compound; space group; case; theory; remark; result
Ga3AlAs2Sb2; P1; neutral Ga-on-As antisite (next to 1 Al and 3 Ga), 32-atom cell; r²SCAN; -; "average displacement of first-nearest-neighbor atoms away from the defect site -0.028 Å; maximum host-atom displacement 0.106 Å"
A-site-ordered spinel CuGaCr4S8; -; neutral copper antisite on the chromium site (Cu(Cr)), calculated in a cell of 28 atoms; r²SCAN; not the ground state; "average displacement of first-nearest-neighbor atoms away from the defect site 0.013 Å; maximum host-atom displacement 0.049 Å"
Zn7SSe6; Imm2; neutral Zn vacancy (site 4 of 4), 28-atom cell; r²SCAN; -; "average displacement of first-nearest-neighbor atoms away from the defect site -0.108 Å; maximum host-atom displacement 0.170 Å"
Sr2Zn3InAl4 intermetallic; P-4m2, #115; neutral aluminum vacancy (V(Al)) (site 1 of 3), calculated in a cell of 30 atoms; r²SCAN; -; "average displacement of first-nearest-neighbor atoms away from the defect site -0.028 Å; maximum host-atom displacement 0.118 Å"
Hf3Zr2C2N3; Cm, #8; neutral zirconium vacancy (V(Zr)) (next to 3 C and 3 N), calculated in a cell of 30 atoms; r²SCAN; -; "average displacement of first-nearest-neighbor atoms away from the defect site 0.107 Å; maximum host-atom displacement 0.129 Å"
V3W2Al intermetallic; P4/mmm, #123; neutral tungsten antisite on the aluminum site (W(Al)), calculated in a cell of 24 atoms; r²SCAN; -; "average displacement of first-nearest-neighbor atoms away from the defect site 0.003 Å; maximum host-atom displacement 0.100 Å"
CaAuAl; Pnma; neutral Al-on-Ca antisite, 24-atom cell; r²SCAN; -; "average displacement of first-nearest-neighbor atoms away from the defect site -0.045 Å; maximum host-atom displacement 0.127 Å"
barium copper tungsten oxide (Ba2CuWO6); I4/mmm, #139; neutral oxygen vacancy (V(O)) (5-fold site), calculated in a cell of 30 atoms; r²SCAN; -; "average displacement of first-nearest-neighbor atoms away from the defect site 0.170 Å; maximum host-atom displacement 0.291 Å"
Hf2WTiO8; C2; neutral O vacancy (next to 1 Hf, 1 Ti and 1 W), 36-atom cell; r²SCAN; -; "average displacement of first-nearest-neighbor atoms away from the defect site -0.049 Å; maximum host-atom displacement 0.264 Å"
Co2AgZn9 intermetallic; P4/mmm, #123; neutral silver antisite on the cobalt site (Ag(Co)), calculated in a cell of 48 atoms; r²SCAN; -; "average displacement of first-nearest-neighbor atoms away from the defect site 0.098 Å; maximum host-atom displacement 0.130 Å"
Ag2HgBr2I2; P2, #3; neutral bromine vacancy (V(Br)), calculated in a cell of 28 atoms; PBEsol; doubtful: a reported test of magnetic order or of stability may not show what is said of it; "average displacement of first-nearest-neighbor atoms away from the defect site 2.108 Å; maximum host-atom displacement 2.322 Å"
Hf2CuAs4; P-4m2; neutral Cu vacancy, 28-atom cell; r²SCAN; -; "average displacement of first-nearest-neighbor atoms away from the defect site -0.068 Å; maximum host-atom displacement 0.078 Å"
ordered In0.75Ga0.25P0.75As0.25; Amm2, #38; neutral phosphorus vacancy (V(P)) (next to 1 Ga and 3 In), calculated in a cell of 32 atoms; r²SCAN; -; "average displacement of first-nearest-neighbor atoms away from the defect site -0.143 Å; maximum host-atom displacement 0.636 Å"
ordered In0.25Ga0.75As0.25Sb0.75; R3m, #160; neutral gallium antisite on the indium site (Ga(In)), calculated in a cell of 32 atoms; r²SCAN; -; "average displacement of first-nearest-neighbor atoms away from the defect site -0.118 Å; maximum host-atom displacement 0.151 Å"
kosmochlor (NaCrSi2O6); -; neutral sodium vacancy (V(Na)), calculated in a cell of 40 atoms; r²SCAN; -; "average displacement of first-nearest-neighbor atoms away from the defect site 0.047 Å; maximum host-atom displacement 0.090 Å"
barium bismuth phosphide (Ba4BiP); P4/mmm, #123; neutral barium vacancy (V(Ba)), calculated in a cell of 24 atoms; r²SCAN; -; "average displacement of first-nearest-neighbor atoms away from the defect site -0.149 Å; maximum host-atom displacement 0.549 Å"
Ba4Sn2Bi5 intermetallic; P-1, #2; neutral tin vacancy (V(Sn)), calculated in a cell of 33 atoms; PBEsol; -; "average displacement of first-nearest-neighbor atoms away from the defect site -0.212 Å; maximum host-atom displacement 0.335 Å"
Zr2Nb2Pd intermetallic; I4/mmm, #139; neutral zirconium antisite on the palladium site (Zr(Pd)), calculated in a cell of 25 atoms; r²SCAN; -; "average displacement of first-nearest-neighbor atoms away from the defect site 0.057 Å; maximum host-atom displacement 0.114 Å"
TiNb intermetallic; I4/mmm, #139; neutral niobium antisite on the titanium site (Nb(Ti)) (next to 6 Nb and 8 Ti), calculated in a cell of 32 atoms; r²SCAN; doubtful: the result may have an error that comes from the set-up or the analysis; average displacement of first-nearest-neighbor atoms away from the defect site -0.005 Å
ordered Cd0.5Zn0.5Se; Pmn21, #31; neutral cadmium vacancy (V(Cd)), calculated in a cell of 32 atoms; r²SCAN; -; "average displacement of first-nearest-neighbor atoms away from the defect site -0.210 Å; maximum host-atom displacement 0.298 Å"
scandium cobalt boride (Sc2Co6B); Fm-3m, #225; neutral cobalt antisite on the scandium site (Co(Sc)), calculated in a cell of 36 atoms; r²SCAN; -; "average displacement of first-nearest-neighbor atoms away from the defect site -0.129 Å; maximum host-atom displacement 0.132 Å"
Ca3LaAl8 intermetallic; R3m, #160; neutral aluminum vacancy (V(Al)) (site 2 of 4), calculated in a cell of 48 atoms; r²SCAN; -; "average displacement of first-nearest-neighbor atoms away from the defect site 0.040 Å; maximum host-atom displacement 0.081 Å"
ordered Li2S0.5Se0.5; P4/mmm, #123; neutral sulfur vacancy (V(S)), calculated in a cell of 48 atoms; r²SCAN; -; "average displacement of first-nearest-neighbor atoms away from the defect site 0.033 Å; maximum host-atom displacement 0.033 Å"
cesium sodium vanadium oxide (Cs2NaVO4); P21/m, #11; neutral cesium vacancy (Vac(Cs)) (7-fold site), calculated in a cell of 32 atoms; r²SCAN; -; "average displacement of first-nearest-neighbor atoms away from the defect site 0.099 Å; maximum host-atom displacement 0.351 Å"
Mg10LaPd2 intermetallic; P-1, #2; neutral palladium vacancy (V(Pd)), calculated in a cell of 26 atoms; r²SCAN; -; "average displacement of first-nearest-neighbor atoms away from the defect site 0.013 Å; maximum host-atom displacement 0.090 Å"
HfTiN2; P63/mmc; neutral Hf vacancy, 32-atom cell; r²SCAN; -; "average displacement of first-nearest-neighbor atoms away from the defect site 0.097 Å; maximum host-atom displacement 0.097 Å"
Ba4Mg2RhCu intermetallic; P-6m2, #187; neutral magnesium antisite on the copper site (Mg(Cu)), calculated in a cell of 32 atoms; r²SCAN; -; "average displacement of first-nearest-neighbor atoms away from the defect site 0.297 Å; maximum host-atom displacement 0.297 Å"
La2Ir3AgGa4; P-4m2; neutral La-on-Ga antisite (site 2 of 3), 30-atom cell; r²SCAN; -; "average displacement of first-nearest-neighbor atoms away from the defect site 0.175 Å; maximum host-atom displacement 0.312 Å"
niobium carbide (NbC); P63/mmc, #194; neutral carbon vacancy (V(C)) (site 1 of 2), calculated in a cell of 48 atoms; r²SCAN; -; "average displacement of first-nearest-neighbor atoms away from the defect site 0.044 Å; maximum host-atom displacement 0.051 Å"
Pb3SnS2Se2; Pmm2, #25; neutral lead vacancy (V(Pb)) (site 2 of 3), calculated in a cell of 32 atoms; r²SCAN; -; "average displacement of first-nearest-neighbor atoms away from the defect site -0.014 Å; maximum host-atom displacement 0.303 Å"
Ca2Rh3Al intermetallic; R-3m, #166; neutral aluminum vacancy (V(Al)), calculated in a cell of 24 atoms; r²SCAN; -; "average displacement of first-nearest-neighbor atoms away from the defect site 0.058 Å; maximum host-atom displacement 0.116 Å"
lithium tungsten fluoride (Li2WF6); P-31m, #162; neutral tungsten antisite on the lithium site (W(Li)), calculated in a cell of 27 atoms; r²SCAN; -; "average displacement of first-nearest-neighbor atoms away from the defect site 0.067 Å; maximum host-atom displacement 0.262 Å"